## orthorhombic In4NaBr5 in Amm2, #38
G0W0 with the Wannier-Mott model (from r2SCAN) results
lowest direct exciton energy (G0W0+BSE): 2.61 eV